Computed values

Interstitial B in Bi3SbTe6 (R-3m) (an ordered alloy) was studied in DD-RSH-CAM, where its shortest B–Te bond length, q = +3 equals 2.28 angstrom and its shortest B–Te bond length, q = +1 equals 2.31 angstrom.